First-principles data

Within r2SCAN, Reuss's bound at 300 K, LuCoC2 (Amm2) is found to have a bulk modulus in the Reuss approximation at T = 300 K from the r2SCAN meta-GGA of 169.3 GPa.
Within r2SCAN, Reuss's bound at 300 K, AuH3Mg3Pd2 (P-3m1, #164) is found to have a bulk modulus in the Reuss approximation at T = 300 K from the r2SCAN meta-GGA of 81 GPa.
Within r2SCAN, Reuss's bound at 300 K, tungsten aluminium boride MAB phase is found to have a bulk modulus in the Reuss approximation at T = 300 K from the r2SCAN meta-GGA of 234.4 GPa.
Within r2SCAN, Reuss's bound at 300 K, Zr3Nb2Ge3B (P63/mcm) is found to have a bulk modulus in the Reuss approximation at T = 300 K from the r2SCAN meta-GGA of 159.9 GPa.